Simulation summary

Task: estimate the HSE06 result for Br substituting for As in zinc-blende AlAs (space group F-43m) (1 in 27) (remark: doubtful).
Answer: ΔE_sub 2.66 eV